Calculated properties

A neutral missing Si atom (next to 8 Mo and 2 P) in Mo₁₀Si₅P (C2, no. 5) (32-atom cell, from the pure elements) was studied in GGA-PBEsol, where its formation energy equals 1.63 eV.
Rb₃TaSe₃Te (Cmc2₁, no. 36) was studied in HSE, where its volume equals 39.1 Å³ per atom.
Within HSE, a neutral missing Sn atom (site 3 of 3) in La₂Pd₃InSn₄ (P-4m2, no. 115) (30-atom cell, from the pure elements) (remark: doubtful: it includes the strain energy of another functional's geometry) is found to have a formation energy of 1.25 eV.
Within HSE, the (11-20) surface plane of VW₃CN₃ (P3m1, no. 156) (7.1 Å film) (remark: doubtful: it includes the strain energy of another functional's geometry) is found to have a surface energy of 2.73 J/m².
Within GGA-PBEsol, the (010) surface of Ge3Se2Te (P21/m) (6.1 Å film) is found to have an electron affinity of 4.40 eV.
La2WO6 (P21/c) was studied in HISS, where its theoretical widest gap near the Fermi level equals 5.528 eV and its theoretical gap between filled and empty levels equals 5.528 eV.
A 2D form of NbSeTe (R3m, no. 160) (1 layer) was studied in r2SCAN+SOC, where its theoretical band gap equals 0.00 eV.
Sn replacing As in KAs₄O₆Br (P6/mmm, no. 191) (1 in 12) was studied in mTASK, where its theoretical widest gap near the Fermi level equals 2.380 eV and its theoretical gap between filled and empty levels equals 1.530 eV.